Formula	Space group	Case	Functional	Remark	Result
tetragonal Nb5Si3	I4/mcm	Au-on-Nb substitution (11-fold site), dopant: Au, 10%	GGA-PBEsol	-	density of states within about 0.4 eV of the Fermi level 0.461 states/eV per atom
hexagonal Sc6MnAs2	P-62m	neutral O in an interstitial position, 27-site supercell	GGA-PBEsol	-	density of states within about 0.4 eV of the Fermi level 0.797 states/eV per atom
orthorhombic V11Ir	Immm	-	HSE	doubtful: it includes the strain energy of another functional's geometry	energy of formation -0.24 eV/atom
YAu2Ga2	Cmme	Si substituting for Ga (4-fold site), 1 in 12	GGA-PBEsol	-	substitution energy 0.23 eV
HfSn2S3Se3	-	sheet	rVV10	-	electron affinity 5.61 eV
SrPdRuGe2	I-4m2	-	SCAN	-	density of states within about 0.4 eV of the Fermi level 0.355 states/eV per atom
tetragonal Nb3Si2	P4/mbm	-	MS-B86bl	-	density of states within about 0.4 eV of the Fermi level 0.562 states/eV per atom
triclinic Rh3Ga5	P-1	-	mBEEF	-	density of states within about 0.4 eV of the Fermi level 0.272 states/eV per atom
tetragonal AuAl	P4/nmm	(101) slab, d_slab = 8.8 Å	r²SCAN	-	work function 4.34 eV
tetragonal CoPt2Ni	P4/mmm	(110) slab, d_slab = 3.8 Å	rVV10+SOC	-	density of states within about 0.2 eV of the Fermi level 1.645 states/eV per atom; largest spin moment on one atom 2.002 μB; largest orbital moment on one atom, in size 0.099 μB
monoclinic W3GaAl3Ge2	C2	-	PET-OMat-S (machine-learned potential)	-	lowest optical phonon at the zone centre (negative if imaginary) 60.15 cm⁻¹
tetragonal Sr2MgPd4Sb3	P-4m2	-	r²SCAN	-	energy of formation -0.86 eV/atom
Pt4CuSn	C2/m	(100) surface, 8.8 Å film	HSE	doubtful: it includes the strain energy of another functional's geometry	surface energy 1.43 J/m2
orthorhombic Hf2N	Pnnm	-	r²SCAN	-	lattice constant a 5.183 Å; lattice constant b 5.492 Å; lattice constant c 3.229 Å; density 13.41 g/cm³; mean distance to the nearest neighbour 2.233 Å; shortest distance between two atoms 2.233 Å
monoclinic PdPtNi2Si4	Pm	-	r²SCAN	-	bulk modulus 181 GPa
RbTlO	C2/m	(010) surface, 11.0 Å film	r²SCAN	-	electron affinity 1.61 eV